r2SCAN gives the (110) surface of SrCaLaCu2ZnSi3 (Ama2) a surface energy of 1.00 J m⁻².